Calculated properties

Compound & Symmetry & Case & Theory & Remark & Result \\
\hline
hydrogen-passivated Si(110) surface with one H per outermost Si atom & - & O atom (in HO4Ru; bonded to Ru, and to Si of the surface; O-Ru 1.99 Å, O-surface Si 1.63 Å) of reacted RuO4 (split into HO3Ru (with H from the slab, on Si) and O (on Si)), coverage 0.80 × 10¹⁴ cm⁻² & r2SCAN ΔSCF on r2SCAN+rVV10 geometries & not checked against measurements; other products may be lower & O 1s binding energy shift relative to O bonded to Ru in gas-phase RuO$_4$ -5.62 eV; O 1s BE shift, initial-state part (reference: O bonded to Ru in gas-phase RuO$_4$) -3.73 eV; core-hole screening part of the O 1s CLS relative to O bonded to Ru in an isolated RuO$_4$ molecule -1.89 eV \\
bilayer of BiTeBr (Te-Bi-Br from the bottom) in AbC AbC stacking & - & bottom-up stacking notation, uppercase anions & rev-vdW-DF2 & not checked against measurements & calculated band gap E$_g$ 0.96 eV \\
fluorinated rutile SnO2(110), with 9.3 F per nm² & - & top Sn atom (originally bonded to 5 O and 1 F) carrying 1 CO, 1.29 nm² cell & r2SCAN+rVV10 & a state may be metastable; sensitive to the slab's thickness & Bader charge of the Sn atom 2.63 e; total ligand charge by Bader partitioning 0.06 e; Δz(Sn), outward positive 0.14 Å; shortest tin–surface bond length 2.05 Å; no. of Sn-surface bonds left 5 \\
inward diffusion of O at the Si/Ti-terminated C54-TiSi$_2$(131) surface & - & axes a < b < c, the most weakly bound atom of an adsorbed layer of 9.5 O atoms/nm² (7 per cell), with the others left on the surface, from its most stable site up to 2.15 Å deep to that 2.15 to 4.3 Å deep & BEEF-vdW on rescaled rev-vdW-DF2 geometries & not checked against measurements; a lower route may have been missed; not the effective barrier, as the route passes a lower minimum that would trap the atom & energy of the saddle point relative to the starting site, without zero-point energy 2.36 eV \\
rhombohedral perovskite LAO & - & N on the O site (NO), spin magnetic moments of 1 and 0 μB in charge states +4 and +3, respectively & HISS & it has rearranged away from the named sites; such values missed their lab check & emission FWHM at 0 K for electron capture in charge state +4 0.65 eV \\
cubic gallium(III) arsenide & - & O on the As site neighboring a Ga-on-As antisite (OAs–GaAs), ground-state configuration in each charge state & DD-r2SCAN & the spin is unsure & lowest diagonal component of the elastic dipole tensor in its principal axes, for charge state +1 and a Fermi level at the valence band edge (positive if it swells the crystal) -15.1 eV; elastic dipole P$_{mid}$ (intermediate eigenvalue, positive for outward expansion of the crystal), charge +1, E$_F$ = VBM -5.7 eV; largest principal value of the elastic dipole tensor in charge state +1 with the Fermi level at the VBM (positive for lattice expansion) 8.2 eV \\
Ru(Me-amd)2(CO)2 adsorbed on Ru(10-15) precovered with 5.9 O per nm² & - & 1.69 nm² cell, Me-amd: N,N'-dimethylacetamidinate & optB88-vdW//rev-vdW-DF2 & the same calculation in rev-vdW-DF2 missed its lab check on clean surfaces; the layer rearranges into a higher form than its reference, and a lower one may exist; an adsorbed state may be short-lived; the search may have missed a lower arrangement of the layer; it binds differently on the clean surface & weakening of adsorption relative to the clean surface (positive if weaker) 1.61 eV \\
C & Fd-3m & Al on C's site next to B on C's site, charge 0, atom: Al with 3 C at 1.78 Å and 1 B at 1.93 Å, part of the defect & r2SCAN ΔSCF & such values missed their lab check, which had only other elements; one k-point can split like atoms by about 0.3 eV & Al 2p core-level binding energy shift relative to substitutional Al on the C site in charge state -1 2.36 eV; Al 2p initial-state CLS vs. Al_C (q = -1) 2.50 eV; final-state contribution to the Al 2p core-level shift relative to Al on the C site in charge state -1 -0.14 eV \\
IGZO (InGaZnO$_4$) & P2/m, #10 & Zn monovacancy neighboring N on the O site (VZn–NO), cation-ordered model, O sublattice site surrounded by 2 Ga + 2 Zn at 1.99 Å on average, spin moment 1 μB at charge +2 and 2 μB at charge +1, higher-energy local minimum at charge +2 & HISS & the same atoms are lower as another defect & generalized coordinate change ΔQ, charge states +2/+1 5.68 amu^½ Å; largest atom displacement on changing charge state, +2/+1 0.53 Å \\
reaction Si2H6* → 2 SiH3* on Si-terminated tetragonal WSi2(112) precovered with 4.0 N(CH3)2 per nm² & - & A = 1.24 nm² & RPBE//rev-vdW-DF2 & DFT didn't follow the whole path & reverse reaction barrier with respect to separately adsorbed products 1.92 eV; E$_{TS}$ − E(gas-phase reactant) 2.56 eV; change in transition-state energy from the clean surface, with both energies relative to the gas 1.62 eV \\
intermediate in the aqueous cleavage of the Si-N bond of Si(NHSiH3)2(OH)-NHSiH3 (a cluster model of silicon nitride) by H2O2 (keeping its O-O bond) & - & 3 further explicit waters, etchant at 1 mol/L, associative path; at this point: adduct & B3LYP-D4/C-PCM & - & length of the Si–N bond to the leaving group 2.007 Å \\
Ar/1H-WSe$_2$ (one Ar atom, pristine free-standing monolayer) & - & at the bottom of the physisorption potential well & r2SCAN+rVV10 & - & vertical distance from the central plane of the sheet 5.03 Å; net atomic charge of Ar from Bader analysis -0.01 e; shortest distance between the guest Ar and the Se atoms of the sheet 3.85 Å; largest sheet-atom displacement 0.00 Å; net spin moment 0.00 μ_B \\
initially bare Al(110), then modified (added Br: 1.1 per nm²) & - & recoil ejection of Br from the surface, kick along the outward normal to the Br atom, which has 1 Br-Al bond to the surface and is outermost, 0.90 nm² cell at 0 K & PBEsol on r2SCAN geometries & the same calculation in r2SCAN missed its lab check on differences between elements' cohesive energies & unrelaxed removal energy of neutral Br (all atoms fixed) 3.45 eV \\
silicon (amorphous, hydrogenated, 10 at.% H, cell formula H$_{12}$Si$_{108}$) & - & reaction Si-Si + HCl → Si-Cl + H-Si of one molecule with one Si-Si bond, at a representative 2.29 Å bond whose attacked Si binds 1 H and 3 Si and whose leaving Si binds 4 Si at 103°, 113° and 123° to the bond & transition-state theory on r2SCAN+rVV10 & not checked against measurements; a learned potential made the glass; some cells of the glass have a lower form; may be several orders of magnitude too high; the attacked bond doesn't fully break; no tunnelling or back reaction & log10(r/s⁻¹) for the per-bond rate r at 25 °C and an equilibrium gas pressure of 1 bar -12.1 \\
rutile GeO2 (P42/mnm) with F on 1.04% of the O sites (7.5×10²⁰ cm⁻³) & - & periodic array of neutral dopants, at the undoped r2SCAN lattice, no spin-orbit coupling & LAK on r2SCAN geometries & not checked against measurements & band velocity at E$_F$ normalised to the undoped value after correction for band folding by the dopant array 0.99; spectral weight retained by the unfolded band at E$_F$ 98 %; F character of the band at the Fermi surface 0.4 %; Fermi-surface band character from the original atom on the dopant site, before substitution 0.4 % \\
adsorbate layer of CH$_3$O on Ni$_2$Al$_3$(10$\bar{1}$1) with Al termination & - & A = 1.21 nm² & rev-vdW-DF2 & not checked against measurements; the surface itself rearranges; may be far too high, as forms that rebuild the surface were set aside & coverage-dependent average formation energy per adsorbate, θ = 11.6 nm⁻², relative to CH$_4$, H$_2$O and H$_2$ in the gas phase -0.03 eV \\